Computed values

Formula  Space group  System  Method  Result
Ir₅MoTi₄  No. 123  (101) facet, thickness t = 8.5 Å  r²SCAN+SOC  N(E) within ~0.2 eV of E_F 0.794 states/eV per atom
Ag₂HgSe₃SiTe  No. 8  (010) facet, thickness t = 16.7 Å  r²SCAN+SOC  valence band maximum below the vacuum level 5.72 eV
AlNi₂Si₃TaTi  No. 25  -  DFT-PBEsol  formation energy from the elements -0.44 eV/atom
ordered Mg₀.₂₅Cd₀.₅Zn₀.₂₅O  No. 12  (010) facet, thickness t = 7.9 Å  HISS  conduction band minimum below the vacuum level 3.84 eV